We ran r²SCAN on magnesium solute at the Σ11[1-10](113) symmetrical tilt grain boundary in face-centered cubic rhodium (areal solute density 1/0.84 nm⁻²) (remark: this method missed its lab check) and found that its segregation energy at the preferred site with respect to the substitutional position in bulk Rh (negative = exothermic) is -0.20 eV.